First-principles data

SnO2 (P42/mnm) with Mo on 2.08% of the Sn sites (5.7×10²⁰ cm⁻³), periodic array of neutral dopants, at the undoped r2SCAN lattice, no spin-orbit coupling by r2SCAN (remark: not checked against measurements; dopant states pin the Fermi level, so the carrier count is an estimate) -> zone-folding-corrected conduction-band group velocity relative to the undoped band's, at the Fermi level that one electron per dopant would give 0.98, unfolded conduction band (CB) weight at the Fermi level for an electron density equal to the dopant density 98 %, proportion of conduction-band wavefunction weight on Mo sites at E$_F$ assuming one electron per dopant 0.3 %, replaced-atom character of the undoped conduction band at the energy corresponding to a filling of one electron per dopant 1.1 %
Si$_3$Ge (P-4m2) at a substitutional Ga doping level of 1.5×10²¹/cm³ (4.17% of Si positions), ordered alloy, periodic array of neutral dopants, site beside 2 Si and 2 Ge, at the undoped r2SCAN lattice, site symmetry mm2, no spin-orbit coupling by HSE06 on r2SCAN geometries (remark: not checked against measurements; another form is close in energy, and other methods may prefer it) -> carrier group velocity at the Fermi surface divided by that of the pristine host band, corrected for the array's zone folding 1.02, spectral weight of the unfolded band at the Fermi surface 81 %, contribution of gallium orbitals to the band on the Fermi surface (FS) 8.7 %, projected weight of the undoped band on the atom to be replaced, at the Fermi surface 2.8 %
Ge (Fd-3m) with N on 0.781% of the Ge sites (3.4×10²⁰ cm⁻³), periodic array of neutral dopants, at the undoped r2SCAN lattice, no spin-orbit coupling, conduction band edge taken at L by r2SCAN (remark: not checked against measurements) -> zone-folding-corrected conduction-band group velocity relative to the undoped band's, at the Fermi level that one electron per dopant would give 0.76, unfolded conduction band (CB) weight at the Fermi level for an electron density equal to the dopant density 80 %, proportion of conduction-band wavefunction weight on N sites at E$_F$ assuming one electron per dopant 3.0 %, replaced-atom character of the undoped conduction band at the energy corresponding to a filling of one electron per dopant 0.8 %
Al-doped InGaZnO$_4$ (R3m, 11.1% of In sites substituted, 1.4×10²¹ cm⁻³), crystal with separate Ga and Zn layers, neutral dopants in a periodic supercell, undoped r2SCAN lattice parameters, without SOC by HSE06 on r2SCAN geometries (remark: not checked against measurements) -> zone-folding-corrected conduction-band group velocity relative to the undoped band's, at the Fermi level that one electron per dopant would give 0.99, unfolded conduction band (CB) weight at the Fermi level for an electron density equal to the dopant density 98 %, proportion of conduction-band wavefunction weight on Al sites at E$_F$ assuming one electron per dopant 0.7 %, replaced-atom character of the undoped conduction band at the energy corresponding to a filling of one electron per dopant 2.9 %